Calculated properties

When CuGa3Te5 (space group P213) is calculated with r²SCAN+rVV10, with faces that a learned potential relaxed and DFT didn't, the formation energy of a 5 nm particle, from slabs that a learned potential relaxed and DFT didn't is -0.211 eV per atom.